According to DFT-r2SCAN, Al₃MnNi₂Y₃ (space group No. 189) (under biaxial strain of -2.25% in the (0001) plane, other dimensions fixed) has a DOS within ~0.2 eV of EF of 0.608 states/eV per atom, a spin polarisation near the Fermi level of 18.67 % and a max. atomic spin moment ms of 3.076 μ_B.

At the DFT-r2SCAN level, Cu3Ni3Sn2 (space group Pm) shows a DOS within ~0.2 eV of EF of 0.462 states/eV per atom.

According to DFT-PBEsol, Nb2GaC MAX phase (space group P63/mmc) has a DOS within ~0.2 eV of EF of 0.427 states/eV per atom.

At the r²SCAN+D3(BJ) level, Hf2SnS5Te (space group P3m1) (+4.5% biaxial strain in the (0001) plane) (remark: doubtful: the average over energy may be far from the value at the Fermi level itself, and can even change the other way) shows a DOS within ~0.2 eV of EF of 0.058 states/eV per atom.

According to DFT-r2SCAN, BiTe (space group No. 225) ((001) plane strained biaxially by +0.75%) has a DOS within ~0.2 eV of EF of 0.790 states/eV per atom, an average Fermi velocity of 11.85 10⁵ m/s, a strain energy per atom of 1.469 meV/atom and an average in-plane normal stress (+ tensile, − compressive) of 0.908 GPa.

At the rev-vdW-DF2 level, Ni₃Pt₃Co₂ (space group No. 6) shows a DOS within ~0.2 eV of EF of 1.142 states/eV per atom, a spin polarisation near the Fermi level of -59.69 % and a max. atomic spin moment ms of 1.861 μ_B.

According to PBEsol+D3(BJ), Lu2AuCu (space group Pmc21) has a DOS within ~0.2 eV of EF of 0.737 states/eV per atom.

According to DFT (LDA), CeSF (space group No. 194) has a DOS within ~0.2 eV of EF of 3.680 states/eV per atom, a spin polarisation near the Fermi level of 95.71 % and a max. atomic spin moment ms of 0.888 μ_B.

According to DFT-HSE06, ZrPt6Cu (space group P4/mmm) (at 4 GPa) has a DOS within ~0.2 eV of EF of 0.593 states/eV per atom.

According to r²SCAN+D3(BJ), Pt₂SnSSe₅ (space group No. 156) ((0001) plane strained biaxially by +2%) has a DOS within ~0.2 eV of EF of 0.112 states/eV per atom, a strain energy per atom of 8.678 meV/atom and an average in-plane normal stress (+ tensile, − compressive) of 3.086 GPa.

At the DFT-PBEsol level, rhombohedral Bi shows a DOS within ~0.2 eV of EF of 0.107 states/eV per atom.

According to MS0, Al₄GaRhSc (space group No. 123) has a DOS within ~0.2 eV of EF of 0.273 states/eV per atom.

At the DFT (LDA) level, GaAlNBi (space group No. 31) ((010) plane strained biaxially by +1.2%) shows a DOS within ~0.2 eV of EF of 0.307 states/eV per atom.

According to DFT-r2SCAN, VNiF₆ (space group No. 148) (remark: not the ground state) has a DOS within ~0.2 eV of EF of 0.632 states/eV per atom, a spin polarisation near the Fermi level of 100 % and a max. atomic spin moment ms of 1.745 μ_B.

According to HSEsol, Cu₂LuGeP (space group No. 107) has a DOS within ~0.2 eV of EF of 0.396 states/eV per atom.

At the MS-PBEl level, NiAs-type SnPt (applied [11-20]–[1-100] shear of +1.2%) shows a DOS within ~0.2 eV of EF of 0.350 states/eV per atom, an average Fermi velocity of 10.09 10⁵ m/s, a strain energy per atom of 0.012 meV/atom and a τ_shear of 0.109 GPa.

At the DFT-PBEsol level, Pt₂ZrSc₃ (space group No. 123) shows a DOS within ~0.2 eV of EF of 0.824 states/eV per atom, a G_Hill of 47.01 GPa, a Young's modulus (Voigt–Reuss–Hill average) of 123.5 GPa, a C11 of 173.2 GPa, a C12 of 98.02 GPa and a C13 of 83.47 GPa.

According to PBEsol+SOC, Cu₂Ni₂IrCo (space group No. 12) has a DOS within ~0.2 eV of EF of 1.207 states/eV per atom, a max. atomic spin moment ms of 1.663 μ_B and a maximum magnitude of the site-projected orbital moment of 0.094 μ_B.

At the DFT-PBEsol level, PdPtGe₂ (space group No. 31) (under biaxial strain of +1.5% in the (001) plane, other dimensions fixed) shows a DOS within ~0.2 eV of EF of 0.266 states/eV per atom, a strain energy per atom of 7.480 meV/atom and an average in-plane normal stress (+ tensile, − compressive) of 4.804 GPa.

At the DFT-r2SCAN level, RuGe (space group No. 62) shows a DOS within ~0.2 eV of EF of 0.774 states/eV per atom.

According to DFT-PBEsol, Bi₄Au₄Sr (space group No. 87) has a DOS within ~0.2 eV of EF of 0.323 states/eV per atom, a G_Hill of 11.75 GPa, a Young's modulus (Voigt–Reuss–Hill average) of 32.87 GPa, a C11 of 63.36 GPa, a C12 of 40.67 GPa and a C13 of 50.10 GPa.

According to WC, Pt₄Mo (space group No. 87) ((001) plane strained biaxially by +2.4%) has a DOS within ~0.2 eV of EF of 0.931 states/eV per atom.

At the DFT-PBEsol level, CuCaO₂ (space group No. 11) shows a DOS within ~0.2 eV of EF of 0.249 states/eV per atom.

At the DFT-PBEsol level, W₅Ta₂ (space group No. 12) (under biaxial strain of +3% in the (001) plane, other dimensions fixed) shows a DOS within ~0.2 eV of EF of 0.425 states/eV per atom, a strain energy per atom of 55.23 meV/atom and an average in-plane normal stress (+ tensile, − compressive) of 17.22 GPa.